r2SCAN+rVV10 gives Ta3Ni2Te4 in P2/m a crystallographic density Dx of 9.77 g/cm^3, a cohesive energy of 5.29 eV atom⁻¹ and a D(EF) of 0.525 per eV per atom. r2SCAN+D3 predicts that SiH3I in P21/c has a crystallographic density Dx of 2.72 g/cm^3 and an energy relative to competing phases of -18 meV per atom. DFT (r2SCAN) gives Pt₃CuB in P6̄2m a crystallographic density Dx of 16.10 g/cm^3, an energy relative to competing phases of 43 meV per atom, a cohesive energy of 5.63 eV atom⁻¹ and a D(EF) of 0.38 per eV per atom. DFT (r2SCAN) gives B1 beryllium monoxide a crystallographic density Dx of 3.50 g/cm^3, an energy relative to competing phases of 504 meV per atom and a cohesive energy of 5.79 eV atom⁻¹. When BeO (P63mc) is measured, the density is 3.01 g/cm³ (theoretical density) and the cohesive energy is 269 kcal/mol, or 5.83 eV per atom (298 K). DFT (r2SCAN) gives Sb₆O₁₃ in Imm2 a crystallographic density Dx of 5.69 g/cm^3, an energy relative to competing phases of 55 meV per atom and a cohesive energy of 4.16 eV atom⁻¹. DFT (r2SCAN) predicts that ThCr2Si2-type KNi2Se2 in I4/mmm has a crystallographic density Dx of 5.18 g/cm^3, an energy relative to competing phases of 39 meV per atom, a cohesive energy of 3.67 eV atom⁻¹ and a D(EF) of 0.55 per eV per atom. DFT-PBE gives vanadium(III) oxyfluoride in Fddd a crystallographic density Dx of 4.58 g/cm^3, an energy relative to competing phases of 131 meV per atom, a cohesive energy of 5.63 eV atom⁻¹ and a D(EF) of 0.97 per eV per atom. Measurements on VOF (rutile, P42/mnm) find a density of 4.46 g/cm³ (directly observed density). DFT (r2SCAN) gives manganous sulfide in I4/mmm a crystallographic density Dx of 2.63 g/cm^3 and a cohesive energy of 4.09 eV atom⁻¹. In the lab, MnS (Fm-3m) shows a cohesive energy of 4.01 eV per atom (six-coordinate structure). In the lab, MnS (cubic, Fm-3m) shows a density of 3.99 g/cm³ (theoretical density). DFT-PBE predicts that LaOs₂Si₂ in I4/mmm has a crystallographic density Dx of 10.59 g/cm^3, a cohesive energy of 6.72 eV atom⁻¹ and a D(EF) of 0.49 per eV per atom. r2SCAN+U gives CuNiF5 in C2 a crystallographic density Dx of 4.76 g/cm^3. r2SCAN+rVV10 predicts that spinel Y2CdS4 in Fd-3m has a crystallographic density Dx of 3.95 g/cm^3, an energy relative to competing phases of 6 meV per atom and a cohesive energy of 5.14 eV atom⁻¹. Experiment gives it a density of 3.94 g/cm³ (spinel, calculated from X-ray cell). DFT (r2SCAN) predicts that Rb₃NaBe₂F₈ in P3̄m1 has a crystallographic density Dx of 3.53 g/cm^3, an energy relative to competing phases of -4 meV per atom and a cohesive energy of 4.58 eV atom⁻¹. DFT (r2SCAN) gives Li₅PbSn in R3m a crystallographic density Dx of 4.61 g/cm^3, an energy relative to competing phases of 5 meV per atom, a cohesive energy of 2.40 eV atom⁻¹ and a D(EF) of 0.17 per eV per atom. r2SCAN+rVV10 predicts that TlF2 in P21/c has a crystallographic density Dx of 7.93 g/cm^3, an energy relative to competing phases of 36 meV per atom and a cohesive energy of 3.39 eV atom⁻¹. DFT (r2SCAN) gives CeCo₂Ge₂ in I4/mmm a crystallographic density Dx of 8.10 g/cm^3, an energy relative to competing phases of -33 meV per atom, a cohesive energy of 4.78 eV atom⁻¹ and a D(EF) of 0.78 per eV per atom. DFT (r2SCAN) gives Lu₃C₂Cl in P3̄m1 a crystallographic density Dx of 9.43 g/cm^3 and a cohesive energy of 6.06 eV atom⁻¹.